monoclinic HfO₂, C-Sc pair (C_O–Sc_Hf), charge state +1, 3-fold coordinated O site, C1 symmetry / HSE06 at r²SCAN's lattice (remark: the ground state's spin is unsure) / bond length C-O (at the defect) 1.307 Å